First-principles data

Compound	Case	Theory	Remark	¹¹⁵In nuclear quadrupole coupling constant (C_Q) [MHz]
InGaZnO4 with an amorphous structure	In atom (bonded to 6 O; 3.50 Å from the defect) at interstitial H (charge -1; as H on metal; nearest metals Zn at 1.6 Å, Zn at 1.8 Å, Ga at 2.6 Å, Zn at 2.7 Å and In at 3.2 Å)	HSE06 on r2SCAN geometries	such values missed their lab check, which had only other elements; a learned potential made the glass; usually not the lowest form at this charge	-126